First-principles data

[r²SCAN] aluminum nitride, Ir_Al defect, lowest-energy structure taken separately for each charge (remark: not checked against measurements): (+2/+1) level relative to the valence band maximum = 1.14 eV, pressure coefficient of the (+2/+1) charge transition level with respect to the valence band edge = -2 meV/GPa, linear pressure coefficient of E_CBM − ε(+2/+1) = 44 meV/GPa
[r²SCAN + Kubo-Greenwood on PBEsol geometries] tantalum nitride (space group P-6m2, No. 187), Si randomly substituted for Ta, Ta-site fraction 12%, overall site fraction 5.9/100, no phonons, direction-averaged (remark: not checked against measurements; over 15% unsure, as the sampled cells differ; the cells have too few levels near the Fermi level for a sure extrapolation; unreliable and perhaps mostly an artifact, as the method gives even the perfect crystal a sizable resistivity; the host has few or slow carriers, so it may be off severalfold): ρ0 = 675 μΩ·cm, residual resistivity per unit defect concentration = 110 μΩ cm per % of sites
[HSE] α-quartz silica, Re_Si defect, net spin moment: 4 μB for charge -1, 3 μB for charge -2, metastable defect configuration for charge -1 (remark: a lower electronic state was found; the carrier changes its orbital on the way; one vibration describes it poorly; such barriers missed their lab check, and real ones can be far lower): classical electron capture barrier at charge -1 from the configuration coordinate diagram = 0.70 eV, non-radiative electron-capture barrier by Marcus theory, starting from charge state -1 = 0.12 eV, Marcus hole-capture barrier, q = -2 = 0.98 eV
[transition-state theory on r²SCAN+rVV10] a-Si3N4 slab terminated by NH2 (4.3 nm⁻²) and NH (4.3 nm⁻²), reaction N-H* + Hf(MeCp)2Me(OMe) → N-Hf(MeCp)2(OMe)* + CH4 (Hf(MeCp)2Me(OMe) = methoxo(methyl)bis(methylcyclopentadienyl)hafnium) at a full inhibitor layer of butanal (bound by butanal → C4H8O*; 0.9 per nm²), at a gas pressure of 10 Pa, in a 1.16 nm² simulation cell (remark: not checked against measurements; its edge-sharing tetrahedra may be unusually reactive; one patch of a glass that a learned potential made; the slab has a lower form; with estimated vibrations): common logarithm of the net per-site reaction rate in s⁻¹ at 150 °C, competition from other reactions ignored = -3.6, common logarithm of the net per-site reaction rate in s⁻¹ at 250 °C, competition from other reactions ignored = -3.7, common logarithm of the net per-site reaction rate in s⁻¹ at 350 °C, competition from other reactions ignored = -3.8
[harmonic transition-state theory on r²SCAN+rVV10//rev-vdW-DF2] MoO2Cl2* dissociation to MoOCl2* + O* on H/Mo(110) with 5.3 H atoms/nm², surface cell area 1.12 nm² (remark: the same calculation in rev-vdW-DF2 missed its lab check on clean surfaces' barriers; may be too fast, as any rise to the separated fragments isn't counted): log10 of the reactive sticking coefficient at 300 °C, neglecting site blocking by the layer = 0.0
[r²SCAN] amorphous oxide with a metal composition of In:Ga:Zn = 2:1:1, O atom (bonded to 3 In at 2.11 to 2.21 Å), quenched structure 7, no defects (remark: such values missed their lab check; a learned potential made the glass): ¹⁷O C_Q = 5.91 MHz, EFG asymmetry parameter η = 0.75
[r²SCAN] amorphous In-Ga-Zn oxide (In:Ga:Zn = 2:1:2), O atom (bonded to 2 In and 2 Zn; 3.43 Å from the defect) at an O vacancy holding one H (charge -1; as H on metal; the missing O was bonded to 3 In and 1 Ga; nearest metals Ga at 1.6 Å, In at 2.2 Å, In at 2.4 Å, In at 2.5 Å and Ga at 3.4 Å) (remark: not checked against measurements; a learned potential made the glass; the structure isn't a minimum in HSE06; it may ionize in a larger cell; metals trap two of the electrons, and in HSE06 such forms are almost never as stable as charge +1; without the cell's charged background, about 0.2 eV higher per unit of positive charge; with the core hole its sign may differ): initial-state contribution to the O 1s binding energy shift from the average over O atoms in the defect-free film = 0.20 eV, defect-induced initial-state shift in the O 1s binding energy of the same atom = 0.06 eV
[rev-vdW-DF2//r²SCAN+rVV10] clean (110) facet of W, reaction HfCl4 → HfCl3* + Cl* at a full inhibitor layer of N,N-dimethylaniline (bound by PhNMe2 → C8H10N* + ½ H2; 2.0 per nm²), less one molecule per cell,, 1.48 nm² supercell (remark: not checked against measurements; from a constrained structure, not a true saddle): ETS relative to the separated reactants = -2.92 eV, activation barrier from the adsorbed state = 0.23 eV, transition-state energy difference between the inhibited and uninhibited surfaces (inhibited − uninhibited, each at its best site) = -0.30 eV
[LAK on r²SCAN geometries] In-site-doped In2O3 (Ia-3) with [Si]/([Si] + [In]) = 3.12% (9.5×10²⁰ cm⁻³), r2SCAN cell dimensions of the dopant-free crystal, periodic neutral dopants on 6-coordinate sites with O ligands, local point group -3, spin-orbit effects excluded (remark: not checked against measurements; another form is close in energy, and other methods may prefer it): v_doped/v_undoped (band velocity at the Fermi surface, supercell folding corrected) = 0.98, unfolded-band spectral weight at kF = 97 %, Si character of the band at the Fermi surface = 0.8 %, host band weight on the substitution site before doping (at the Fermi surface) = 1.8 %
[transition-state theory on ωB97M-V//PBE0-D3(BJ)] gas-phase reaction HfCl3(NiPr2) → HfHCl3 + iPrN=CMe2 (remark: not checked against measurements; the saddle lies below the separated products): log10[k∞(200 °C)/s⁻¹] = -5.2, log10[k∞(300 °C)/s⁻¹] = -1.9, log10[k∞(400 °C)/s⁻¹] = 0.4
[r²SCAN+rVV10] clean (0001) facet of Ru, reaction Hf(OtBu)4 → C16H35HfO4* + H* (by C-H scission; Hf(OtBu)4 = tetrakis(tert-butoxo)hafnium) at a full inhibitor layer of butanal (bound by butanal → C4H7O* + ½ H2; 3.8 per nm²), 1.57 nm² supercell (remark: not checked against measurements; the inhibitors move aside, over an unknown barrier): ETS relative to the separated reactants = 0.80 eV, activation barrier from the adsorbed state = 1.91 eV, transition-state energy difference between the inhibited and uninhibited surfaces (inhibited − uninhibited, each at its best site) = 3.12 eV, energy of the adsorbed products relative to the separated reactants = 0.72 eV
[rev-vdW-DF2//r²SCAN+rVV10] clean (0001)-oriented α-Al2O3 slab, etch step *AlCl + HCl(g) → *AlCl-Cl + H (on 1 O) (HCl splitting its H-Cl bond; once the site has reacted with 1 HCl), 1.37 nm² surface cell (remark: not checked against measurements; a barrierless path may exist): activation energy from the adsorbed state = 0.79 eV, transition state energy with respect to the separated reactants = -0.03 eV, backward reaction barrier = 0.23 eV
[r²SCAN+rVV10] single Ag atom on unsupported graphene with a six-carbon pore, one hexagon in size, whose 6 pore-edge atoms are substituted by N (remark: this method missed its lab check): E_bind at the most favourable binding site, free-atom reference, positive when bound = 3.29 eV, energy of the Ag atom at its global minimum site, bulk Ag as reference = -0.13 eV, energy at the most stable site relative to an adatom on the pristine sheet = -3.01 eV
[RPBE-D3//r²SCAN+rVV10] AlCl3 on NH2/OH/NH-terminated amorphous Si2N2O (1.7/3.4/3.4 groups per nm²), adsorbed as the whole molecule, 0.85 per square nanometre (remark: not checked against measurements; one small patch, and a learned potential made the glass; counts from the monomer, though the vapour can be largely dimers; the surface is metastable, as it has a lower form; a bond of the surface opens): adsorption energy (negative if bound) = -2.08 eV
[r²SCAN+rVV10] hydroxylated bixbyite In2O3(111), with 3.4 bridging OH per nm², reaction OH* + MeSO3H → O3SMe* + H2O (surface group's replacement), 1.78 nm² cell (remark: not checked against measurements): ΔE_rxn from the separated reactants to the separated products, at the most favourable site found = -1.82 eV
[optB88-vdW//rev-vdW-DF2] the reaction Si3H8* → SiH3SiH2SiH2* + H* on Mo/Si-terminated tetragonal MoSi2(110) (remark: the same calculation in rev-vdW-DF2 missed its lab check; an adsorbate has partly split; it probably has a faster way to split): intrinsic activation energy of the surface step, from the adsorbed reactant = 0.83 eV